Computed values

crystal	symmetry	method	Bader volume averaged over Ca sites [Å³]	Bader volume averaged over Au sites [Å³]	Bader volume averaged over Al sites [Å³]
Ca$_2$Au$_5$Al$_3$	Cmc2$_1$	r2SCAN	12.9	28.3	9.6